DFT results

- tetragonal AuAlO2 (P4/mmm, #123): MACE-MPA-0 (machine-learned potential) (remark: doubtful: it includes the strain energy of another functional's geometry) formation energy from the elements -1.19 eV/atom
- Al2B4N5Sb (P3m1): MACE-MPA-0 (machine-learned potential) (remark: doubtful: it includes the strain energy of another functional's geometry) formation energy from the elements -0.12 eV/atom
- rhombohedral AuBiSSe (R3m, #160): MACE-MPA-0 (machine-learned potential) (remark: doubtful: it includes the strain energy of another functional's geometry) formation energy from the elements -0.02 eV/atom
- tetragonal Pb2NiN2 (I4/mmm, #139): rev-vdW-DF2 formation energy from the elements 0.54 eV/atom
- monoclinic Pb4SSeTe2 (Pm, #6): r2SCAN meta-GGA (remark: doubtful: it includes the strain energy of another functional's geometry) formation energy from the elements -0.56 eV/atom
- rhombohedral Zn4SSeTe2 (R3m, #160): DFT (PBE) formation energy from the elements -0.56 eV/atom
- monoclinic Cs4Cr2S5 (Cm, #8): DFT (PBEsol) formation energy from the elements -0.82 eV/atom
- orthorhombic PdPt3Si4 (Amm2, #38): DFT (PBE) (remark: doubtful: it includes the strain energy of another functional's geometry) formation energy from the elements -0.55 eV/atom